First-principles data

* NaHS (P2$_{1}$/m): GGA-PBEsol heat of formation -0.71 eV atom⁻¹ [experiment: NaHS (R-3m): formation enthalpy -56.5 kcal/mol (298 K)]
* S (Cmcm), at 1.5 GPa: r2SCAN+D3(BJ) (remark: doubtful) conduction-band effective mass 0.26 m0
* CsPbBr$_{3}$ (R$\bar{3}$c): MACE-MPA-0 (machine-learned potential) heat of formation -1.47 eV atom⁻¹
* Ta$_{5}$W$_{3}$ (Im$\bar{3}$m): r²SCAN (remark: without LO-TO splitting) highest phonon wavenumber at q = 0 (without LO–TO splitting) 196 cm-1